Crystal	Space group	System	Functional	Remark	Result
NbMoN2	P-6m2, hexagonal	-	v2-sregTM	-	mean density of states in a window of roughly ±0.4 eV centred on E_F 0.446 states/eV per atom
CaAu	Cmcm, orthorhombic	v_Au (q = 0) defect, supercell of 24 atoms	r2SCAN	-	mean density of states in a window of roughly ±0.4 eV centred on E_F 0.523 states/eV per atom
Sc2Cu3Ga	R-3m	-	LDA	-	mean density of states in a window of roughly ±0.4 eV centred on E_F 0.884 states/eV per atom
ZrMo2ReS8	Pmm2, orthorhombic	In_Mo defect (site 2 of 2), 1/4 substitution	rVV10	-	mean density of states in a window of roughly ±0.4 eV centred on E_F 0.466 states/eV per atom
Sc3FeGa3Sn2	P-62m, hexagonal	Fe_Ga (q = 0) defect, supercell of 27 atoms	PBEsol	-	mean density of states in a window of roughly ±0.4 eV centred on E_F 0.508 states/eV per atom; spin polarisation near the Fermi level 1.76 %; net μ_spin per cell 3.053 μ_B; maximum spin magnetic moment on a single atom 2.195 μ_B
Ni3InSnSe2	R-3m, rhombohedral	Te_Se defect, 1/8 substitution	LAK	-	mean density of states in a window of roughly ±0.4 eV centred on E_F 0.458 states/eV per atom
Ti3Ir2NiInAl2	Amm2	neutral Ti vacancy (site 1 of 2), 27-atom cell	HSE06	-	mean density of states in a window of roughly ±0.4 eV centred on E_F 0.383 states/eV per atom
Ba4AuGa	P4/mmm, tetragonal	La_Ba defect (next to 5 Ba and 4 Ga), 1/16 substitution	PBEsol	-	mean density of states in a window of roughly ±0.4 eV centred on E_F 0.953 states/eV per atom
NbAu2	P6/mmm, hexagonal	Co_Nb defect, 1/9 substitution	PBEsol	-	mean density of states in a window of roughly ±0.4 eV centred on E_F 0.486 states/eV per atom; spin polarisation near the Fermi level -12.30 %; maximum spin magnetic moment on a single atom 1.725 μ_B
TaPd6Al	P4/mmm, tetragonal	O_i (q = 0) defect, supercell of 32 atoms	SOGGA11	-	mean density of states in a window of roughly ±0.4 eV centred on E_F 0.315 states/eV per atom
MgLa2Ni4Ge3	P-4m2, tetragonal	Ge_i (q = 0) defect, supercell of 30 atoms	r²SCAN+SOC	doubtful: a label or description may not fit the structure that was computed	mean density of states in a window of roughly ±0.4 eV centred on E_F 0.595 states/eV per atom
Sc4IrCo2	R-3m, rhombohedral	Al_Co defect, 1/8 substitution	r2SCAN	-	mean density of states in a window of roughly ±0.4 eV centred on E_F 0.569 states/eV per atom
PdNi7Ge2Si6	Pm	-	PBEsol	-	mean density of states in a window of roughly ±0.4 eV centred on E_F 0.293 states/eV per atom
Ru2RhAl3	P-3m1, trigonal	v_Rh (q = 0) defect, supercell of 36 atoms	PBEsol	-	mean density of states in a window of roughly ±0.4 eV centred on E_F 0.552 states/eV per atom
LaAuCuPt	Cmc21, orthorhombic	-	PBEsol	-	mean density of states in a window of roughly ±0.4 eV centred on E_F 0.406 states/eV per atom; ΔE_mix vs. Cmcm LaAuCu2 and Cmcm LaAuPt2 -83.11 meV per atom
Pd2AuCu9	P4/mmm, tetragonal	-	HSE06	-	mean density of states in a window of roughly ±0.4 eV centred on E_F 0.203 states/eV per atom